First-principles data

* Y6SiP2Se3 (space group C2/m): r2SCAN absorption of a small sphere in water (400 to 700 nm) 13 μm²/μm³, absorption of a small sphere in water (700 to 1350 nm) 15 μm²/μm³
* YMgIr (space group Pnma): r2SCAN resistivity times mean free path along worst axis 24.7 ×10⁻¹⁶ Ω m²